Calculated properties

formula	system	theory	remark	result
[Al(C3H2O4)2(H2O)2]⁻ in aqueous solution	octahedral, singlet, ligand bound by 4 carboxyl O; ligand, in any protonation state: malonate	B3LYP-D4/C-PCM with 12 explicit outer waters	-	mean Al–O_carboxyl distance 1.881 Å; average Al–Ow bond distance 1.916 Å; no. of H-bonds donated to outer H₂O 4; number of HOH···solute hydrogen bonds from the outer waters 8
dissociative attachment process e + WO2F → F + WO2⁻ in the gas phase	-	r2SCAN-D4//ωB97X-D3(BJ)	not checked against measurements	minimum energy thermochemically required for the reaction at 0 K 4.26 eV
amorphous Si3N4, surface groups: 4.3 NH2/nm² + 4.3 NH/nm²	reaction [C2H3O2]* + HfI4 → I* + [C2H3O2]HfI3 at a full inhibitor layer of acetic acid (bound by AcOH + NH2* → C2H3O2* + NH3; 4.3 per nm²), 1.16 nm² cell, gas at 10 Pa	transition-state theory on HSE06-D3(BJ)//r2SCAN+rVV10	not checked against measurements; its edge-sharing tetrahedra may be unusually reactive; one patch of a glass that a learned potential made; the slab has a lower form; with estimated vibrations	log10 of the net rate per site in s⁻¹ at 150 °C, ignoring competing reactions -21.3; log10 of the net rate per site in s⁻¹ at 250 °C, ignoring competing reactions -14.9; log10 of the net rate per site in s⁻¹ at 350 °C, ignoring competing reactions -12.3
gaseous NiF⁻	anion of: nickel monofluoride	ωB97M-V//ωB97X-D3(BJ)	a ground state's spin is unsure; an electronic state is unsure	multiplicity of the most stable spin state 3